Ni2Si (Pnma, no. 62), F in an interstitial position, F2 partial pressure of 1 bar, provided no compound precipitates; r2SCAN (remark: not checked against measurements); log₁₀ ceq (dissolved F atoms per host atom, T = 100 °C): -19.0; log₁₀ ceq (dissolved F atoms per host atom, T = 400 °C): -12.5; log₁₀ ceq (dissolved F atoms per host atom, T = 800 °C): -9.4
unsaturated bond on a Si atom bonded to three other Si atoms, close to the interface of HfO2 on Si(001), 0.6 Å into the Si from interface 1, the upper (001) face of Si against HfO2, total charge +1, reaction: among the atoms of Si-H + H on an anion, a step that breaks Si-H and O-H and forms Si-H and O-H; HISS (remark: one path at one site in one model; the reactants have a lower arrangement; the end differs between HSE06 and r2SCAN; the same calculation in HSE06 missed its lab check); energy difference between final and initial states, E_f − Ei: 0.00 eV
substitutional Hf (Si site, 1.4 Å deep) in Si-terminated RhSi(011) (MnP prototype), indices refer to a cell with b < a < c; BEEF-vdW on rescaled rev-vdW-DF2 geometries (remark: the same calculation in rev-vdW-DF2 missed its lab check on pure metals; a whole plane shifted sideways, so it may depend on the slab's size; reference state: a whole plane shifted sideways, so it may depend on the slab's size); E_segr from a like site at 4.2 Å depth to this site (negative if exothermic): -0.16 eV
pair of neutral F and I atoms in vacuum, lowest-energy state found, classical scattering from the repulsive branch, as a function of c.m. collision energy; scalar-relativistic Hartree-Fock (remark: not checked against measurements); cross section for momentum transfer at an energy of 100 eV: 3.28 Å²; cross section for momentum transfer at an energy of 300 eV: 2.03 Å²; cross section for momentum transfer at an energy of 1000 eV: 0.985 Å²; cross section for momentum transfer at an energy of 3000 eV: 0.456 Å²
pair of neutral Rb and La atoms in vacuum, lowest-energy state found, classical scattering from the repulsive branch, as a function of c.m. collision energy; scalar-relativistic Hartree-Fock (remark: not checked against measurements); cross section for momentum transfer at an energy of 100 eV: 6.16 Å²; cross section for momentum transfer at an energy of 300 eV: 3.66 Å²; cross section for momentum transfer at an energy of 1000 eV: 1.90 Å²; cross section for momentum transfer at an energy of 3000 eV: 1.00 Å²
gas-phase electron–WI6 collision process yielding the WI5⁺ fragment ion, a neutral I atom and 2 free electrons; r2SCAN-D4//ωB97X-D3(BJ) (remark: not checked against measurements; a ground state's spin is unsure; the neutral has a lower form); thermochemical threshold at 0 K: 8.59 eV
Pca2_1 HfO2 (010) slab in vacuum (6 cation layers), clean (1×2) slab, [001] polar axis; HSE06 on r2SCAN+rVV10 geometries (remark: not checked against measurements; the k-mesh can miss a band edge); electron affinity from the bulk CBM, averaged over both surfaces: 2.43 eV
4H-SiC(0001), with one OH on each top Si atom, reaction O-H* + SiMe3(NMe2) → O-SiMe3* + HNMe2 (first ligand exchange), 0.98 nm² cell; rev-vdW-DF2//r2SCAN+rVV10 (remark: r2SCAN+rVV10 missed its lab check on barriers; on the hexagonally stacked one of this polytype's two terraces); energy barrier measured from the adsorbed state: 1.72 eV; transition-state energy relative to the separated reactants: 1.18 eV; Eb,rev referenced to the adsorbed products: 2.09 eV; energetic span of the reaction path, desorption included (largest rise from any state to a later one): 1.72 eV
CCCHCHCC adsorbed on Al/Ni-terminated NiAl(110); r2SCAN+rVV10//rev-vdW-DF2 (remark: the same calculation in rev-vdW-DF2 missed its lab check); ΔE_form (ref. CH4(g) and H2(g)): 9.65 eV
gaseous Mo(CO)4(PF3), name: tetracarbonyl(trifluorophosphine)molybdenum; ωB97X-D3(BJ); maximum C-Mo-P angle: 175 deg
bare Cu(111), Cl atom (bonded to Al, and to Cu of the surface) of intact adsorbed AlMe2Cl, coverage 1.14 per nm²; PBEsol ΔSCF on r2SCAN+rVV10 geometries (remark: its lab check passed, but had no case like this); Cl 2p3/2 core-electron binding energy (CEBE) from EF on a scale anchored to one measured line: 198.49 eV
the reaction CH3CH2CH2C* → CH3CH2CHC* + H* on Ni(111); optB88-vdW//rev-vdW-DF2 (remark: the same calculation in rev-vdW-DF2 missed its lab check); forward barrier Ea,fwd, referenced to the adsorbed reactant: 0.85 eV
(101) surface of α-cristobalite SiO2 with a single-silanol density of 4.9 nm⁻², etch step (*O)2SiF2 + HCl(g) + NH3(g) → (*O)SiClF2 + *OH + NH3(g) (HCl breaking the Si-O back bond, with NH3 as the proton's relay; once the site has reacted with 1 HF), 1.63 nm² surface cell; r2SCAN+rVV10; shift in the out-of-plane dipole per cell relative to the pre-step surface (positive toward vacuum, after reaction and loss of any volatile product): 0.22 e Å
SiCl2⁻ formation by gas-phase elimination of atomic O from SiOCl2⁻; ωB97M-V//ωB97X-D3(BJ) (remark: not checked against measurements); 0 K dissociation energy: 6.03 eV
amorphous HfO2 on single-layer MoS2, S atom (bonded to 3 Mo at 2.38 to 2.41 Å and 1 Hf at 2.92 Å; 1.5 Å into the monolayer MoS2 from the interface) in a stack; PBEsol ΔSCF on HSE06+D3(BJ) geometries (remark: atoms' shifts narrowly missed their lab check; one small model of the interface); core-level S 2p binding-energy shift (relative to the mean line inside the monolayer MoS2): 0.31 eV; initial-state part of the S 2p shift (relative to the mean line inside the monolayer MoS2): 0.30 eV; final-state (screening) part of the S 2p shift (relative to the mean line inside the monolayer MoS2): 0.01 eV
gaseous AuMe(PMe3), name: methyl(trimethylphosphine)gold; binary-encounter-Bethe (BEB) theory on Hartree-Fock orbitals with an ωB97M-V threshold (remark: not checked against measurements; Hartree-Fock's electronic state may differ from DFT's); kiz (Maxwellian, Te = 2 eV): 7.3e-16 m³/s; kiz (Maxwellian, Te = 3 eV): 5e-15 m³/s; kiz (Maxwellian, Te = 5 eV): 3e-14 m³/s; kiz (Maxwellian, Te = 10 eV): 1.5e-13 m³/s
gaseous Fe(acac)2⁻, quartet, anion of: bis(acetylacetonato)iron; ωB97X-D3(BJ); charge on the Fe atom from Hirshfeld population analysis (HPA): 0.38 e; least positive Hirshfeld charge on one acetylacetonato ligand: -0.93 e; most positive Hirshfeld charge on one acetylacetonato ligand: -0.45 e; Hirshfeld ρs(Fe): 3.52; lowest Hirshfeld spin population on one acetylacetonato ligand: -0.61; highest Hirshfeld spin population on one acetylacetonato ligand: 0.09
ordered Sc0.125Al0.875N (Cm, no. 8), Ti in an interstitial position, ordered phase of the alloy; DD-RSH-CAM (remark: a lower state may be missing; this method missed its lab check); most positive stable charge state: 4 e
(N2)_i in amorphous In–Ga–Zn–O (In:Ga:Zn = 2:1:2), vs. gas-phase N2, Fermi level set to the CB edge, site by a void, relaxed structure for q = 0: N2 molecule, zero metal coordination on each N; r2SCAN (remark: a learned potential made the glass; not checked against measurements; without dispersion; one site in one model); ΔEf (charge 0): 0.77 eV
Mo(NtBu)2(NMe2)2 adsorbed on TiN(111), with a full layer of O in the places of the next N, molecular adsorption, coverage 0.68 nm⁻²; r2SCAN+rVV10 (remark: an idealized termination; a bond of the surface opens); substrate deformation energy E_def,sub: 1.47 eV; deformation energy of the adsorbate: 0.51 eV; interaction energy of the deformed adsorbate and surface: -3.94 eV; change in nonlocal dispersion energy on adsorption: -0.80 eV
Nb2N (P-31m, no. 162), Co-for-N substitution, most stable of the symmetry-inequivalent sites, chemical-potential limits from the pure elements or the onset of spontaneous vacancies, other compounds neglected; PBEsol on r2SCAN geometries (remark: not checked against measurements); Co impurity formation energy in the Nb-rich limit, referenced to bulk Co: 2.50 eV; Co impurity formation energy in the N-rich limit, referenced to bulk Co: 5.71 eV
gas-phase dissociative electron attachment e⁻ + Ru(CO)(CNMe) → Ru(CNMe)⁻ + CO, CNMe: methyl isocyanide; PBE0-D3(BJ)//ωB97X-D3(BJ) (remark: not checked against measurements; a ground state's spin is unsure); thermochemical threshold at 0 K: 1.26 eV
SiClF(ads) → SiCl(ads) + F(ads) on Si-terminated NbSi2(10-12); rev-vdW-DF2 (remark: the surface itself rearranges); dTS(F-Si), breaking bond: 2.24 Å; imaginary frequency of the transition state (magnitude, rigid slab): 162 cm^-1; net adsorbate charge at the transition state from Bader analysis: -0.74 e; ZPE correction to Ea,fwd: -0.03 eV
β-Si3N4, defect pair of H in an interstitial position and H in an interstitial position, charge -1, spin 1/2, about Cs symmetry, nucleus: N with 3 Si at 1.71 to 1.75 Å, 1.75 Å from the atom with the most spin, mean of 2 alike, the lower in isotropic coupling's size of 2 such; r2SCAN on HSE06 geometries (remark: this charge is never the stable one); quadrupolar coupling constant CQ for nitrogen-14: -2.31 MHz; net spin within the atom's Voronoi cell: 0.038 electrons